First-principles data

At the r2SCAN+rVV10 level, GdScS2I2 in Pmm2 shows a hole mass (along a) of 0.35 m_e, a hole mass (along c) of 1.2 m_e and a hole mass (along b) of 1.5 m_e.
At the r2SCAN+U+rVV10 level, CsRb2WCl8 in P-1 shows a hole mass (along [110]) of 2.5 m_e and a hole mass (at 13° from [1−1−1]) of 15 m_e.
According to r2SCAN+rVV10, YCuTe2 in Pnma has a hole mass (along b) of 0.31 m_e, a hole mass (along a) of 0.51 m_e and a hole mass (along c) of 0.61 m_e.
According to DFT (r2SCAN), DyYO2(CN2) in P3m1 has a hole mass (in the ab plane) of 2.9 m_e and a hole mass (along c) of 3.4 m_e.
According to r2SCAN+rVV10, YMgInTe3 in Cmcm has a hole mass (along a) of 0.40 m_e, a hole mass (along b) of 0.59 m_e and a hole mass (along c) of 1.4 m_e.
At the r2SCAN+rVV10 level, Li2TeBr6 in P-31m shows a hole mass (in the ab plane) of 2.2 m_e and a hole mass (along c) of 1.0 m_e.
At the r2SCAN+rVV10 level, KMg4Bi3 in P4/mmm shows a hole mass (in the ab plane) of 1.1 m_e and a hole mass (along c) of 0.16 m_e.
At the r2SCAN+rVV10 level, GaSeCl in Pnnm shows a hole mass (along b) of 1.3 m_e, a hole mass (along c) of 3.5 m_e and a hole mass (along a) of 3.7 m_e.
At the DFT (r2SCAN) level, BaCuBS3 in C2/m shows a hole mass (along b) of 0.35 m_e, a hole mass (at 21° from the normal to the ab plane) of 2.3 m_e and a hole mass (at 4° from [10−1]) of 9.7 m_e.
At the r2SCAN+U level, RbLuFeO3 in Cmcm shows a hole mass (along c) of 1.6 m_e and a hole mass (along a) of 2.2 m_e.
According to r2SCAN+rVV10, BaCaTe2 in R-3m has a hole mass (in the ab plane) of 0.69 m_e and a hole mass (along c) of 0.45 m_e.
At the r2SCAN+rVV10 level, Cs3Sm2TbS6 in C2/m shows a hole mass (along b) of 0.73 m_e, a hole mass (along a) of 0.73 m_e and a hole mass (normal to the ab plane) of 4.5 m_e.
At the r2SCAN+rVV10 level, Y3SBr7 in P3m1 shows a hole mass (in the ab plane) of 5.2 m_e and a hole mass (along c) of 0.87 m_e.
At the r2SCAN+U level, CuCoP2O7 in P1 shows a hole mass (at 9° from [110]) of 3.9 m_e, a hole mass (at 20° from [1−10]) of 10 m_e and a hole mass (at 10° from the normal to the ab plane) of 19 m_e.
At the DFT (r2SCAN) level, Pd2PuO6 in P-31m shows a hole mass (in the ab plane) of 5.8 m_e.
At the DFT (r2SCAN) level, CsKTeF6 in P3 shows a hole mass (along c) of 7.2 m_e.